First-principles data

formula & symmetry & method & remark & maximum zone-center phonon frequency (no LO-TO splitting) [1/cm] \\
\hline
Ti6C2O & P4_2/mnm & DFT (PBEsol) & without LO-TO splitting & 702 \\
RhPdZnAl & P4mm & PET-MAD-S 1.6 (machine-learned potential) & without LO-TO splitting & 330 \\
TaPd6Cu5 & Cmmm & DFT (PBEsol) & without LO-TO splitting & 232 \\
NiAgCu2Al6 & P3m1 & PET-OMat-S (machine-learned potential) & without LO-TO splitting & 353 \\